DFT results

[optB88-vdW//rev-vdW-DF2] the reaction Rh(MeCp)(chd)* + O* → Rh(cyclo[C(CH2)CHCHCHCH])(chd)* + OH* on Rh(111), chd: 1,3-cyclohexadiene (remark: the same calculation in rev-vdW-DF2 missed its lab check): activation barrier from the separately adsorbed reactants = 1.16 eV
[HSE06] wurtzite ZnO (space group P63mc), Sr on Zn's site: distance from the Sr atom to its nearest neighbour, O (charge 0) = 2.26 Å, displacement of the Sr atom from the lattice site (charge 0) = 0.01 Å
[r2SCAN] YRh₂Si₂ (space group I4/mmm, No. 139) (remark: not checked against measurements): product ρλ of resistivity and mean free path (constant mean free path, along a) = 19.4 ×10⁻¹⁶ Ω m², product ρλ of resistivity and mean free path (constant mean free path, along c) = 11.3 ×10⁻¹⁶ Ω m², product ρλ of resistivity and mean free path (constant mean free path, averaged over directions) = 15.6 ×10⁻¹⁶ Ω m²
[PBEsol] wurtzite AlN (space group P63mc), Fe on Al's site, neutral, 5 unpaired electrons: distance from Fe to N (the 3 nearest N) = 1.95 Å, stretching force constant between Fe and N (the 3 nearest N) = 8.3 eV/Å², distance from Fe to N (the 4th nearest N) = 1.96 Å, stretching force constant between Fe and N (the 4th nearest N) = 7.2 eV/Å²
[r2SCAN+rVV10//rev-vdW-DF2] Al(N(CH₃)₂)2* on Al/Rh-terminated RhAl(110) (remark: the same calculation in rev-vdW-DF2 missed its lab check): formation energy (against Al(s), CH4(g), NH3(g) and H2(g)) = 1.25 eV
[ωB97M(2)//PBE0-D3(BJ)] the gas-phase reaction GeCl4(PMe3) → GeCl4 + PMe3 (remark: not checked against measurements): bond dissociation enthalpy at 298 K = 28.1 kJ/mol
[transition-state theory on r2SCAN+rVV10] clean W(110), WCl5 adsorbed on a full inhibitor layer of acetylacetone (enol) (bound by Hacac → C5H7O2* + ½ H2; 2.7 per nm²), 1.48 nm² cell (remark: not checked against measurements; the adsorbed precursor is ionized, so this holds only at about one per cell; with estimated vibrations): Arrhenius activation energy of molecular desorption (400 °C) = 0.94 eV, log10 of the prefactor of molecular desorption in s⁻¹ (400 °C) = 17.0, log10 of the rate constant of molecular desorption in s⁻¹ (250 °C) = 7.9, log10 of the rate constant of molecular desorption in s⁻¹ (400 °C) = 10.0, log10 of the rate constant of molecular desorption in s⁻¹ (550 °C) = 11.2
[rev-vdW-DF2] adsorbed Al(C₂H₅)₂Cl on Al-terminated Al₃Ta(110) (remark: some starts fell apart, so it may be short-lived): Al-Cl bond length within the adsorbate = 2.38 Å
[r2SCAN ΔSCF on HSE06 geometries] HfO₂/SiO₂ on (001) Si₀.₇₅Ge₀.₂₅ coherently strained to silicon, O atom (bonded to 3 Hf at 2.08 to 2.16 Å; 4.3 Å into the amorphous HfO2 from the SiO2/HfO2 interface nearest the channel's upper face) in a stack (remark: atoms' shifts narrowly missed their lab check; one small model of the interface; the alloy is an ordered stand-in; a final state kept from drawing electrons into an empty level; includes this model's interface dipole): core-level O 1s binding-energy shift (relative to the mean line inside the amorphous SiO2 on the channel's upper face) = -1.67 eV
[r2SCAN-D4//ωB97X-D3(BJ)] dissociative attachment process e + GeF₃I → I + GeF₃⁻ in the gas phase (remark: not checked against measurements): thermochemical threshold energy at 0 K = -0.92 eV
[r2SCAN] CuAl₂ (space group I4/mcm, No. 140), suspended 0.49 nm diameter [110]-oriented nanowire, 11 atoms per repeat, as Al7Cu4 (remark: partly reconstructed from the ideal cut): mean change in bond length on relaxing from the ideal cut = 0.2 %, largest distance between nuclei across the wire = 3.8 Å
[scalar-relativistic LDA] aluminum–nickel neutral-atom pair in isolation, lowest electronic state found, relative to the separate atoms (remark: not checked against measurements): interaction energy (1.8 Å apart) = -2.803 eV, interaction energy (2 Å apart) = -3.453 eV
[r2SCAN+rVV10] AlMe2Cl adsorbed on bare Si(111), with adatoms and rest atoms (2×2), coverage 0.65 per nm², intact (remark: partly dissociated, with a bond stretched by over 18%; at best metastable, as a reacted form is lower in r2SCAN+rVV10): net Bader charge on the adsorbate = -0.06 e, vacuum level shift on adsorption = 0.02 eV
[transition-state theory with Eckart tunneling on CCSD(T)//ωB97X-D3(BJ)] vapor-phase SiH₂ insertion into a bond of Si(CH₃)₄ producing CH₃SiH₂Si(CH₃)₂CH₃ (remark: the same calculation in ωB97M-V missed its lab check on rates; may be far slower at low pressure): log10 of the rate constant in cm³ molecule⁻¹ s⁻¹ (100 °C, high-pressure limit) = -21.0, log10 of the rate constant in cm³ molecule⁻¹ s⁻¹ (200 °C, high-pressure limit) = -19.5, log10 of the rate constant in cm³ molecule⁻¹ s⁻¹ (300 °C, high-pressure limit) = -18.4, log10 of the rate constant in cm³ molecule⁻¹ s⁻¹ (400 °C, high-pressure limit) = -17.7
[PBEsol on rescaled r2SCAN geometries] an extra H atom in amorphous MoN, in one cell, at the highest saddle of the easiest endless path, with nearby atoms N 1.39, Mo 1.91, Mo 1.91 Å away, without zero-point energy (remark: not checked against measurements; an unconverged hop may be higher; for H in metallic glasses such barriers are mostly above the measured ones; a learned potential made the glass): activation energy of permeation (per atom, from H2 gas) = 0.61 eV, activation energy of diffusion = 1.21 eV
[ωB97M-V//ωB97X-D3(BJ)] the gas-phase dissociation CaS → Ca + S (remark: not checked against measurements): bond dissociation energy at 0 K = 3.28 eV